DFT results

1. Sc6Sn2O (P-3m1), (0001) surface, 20.4 Å film: HSE06 hybrid DFT mean density of states in a window of roughly ±0.2 eV centred on EF 0.778 states/eV per atom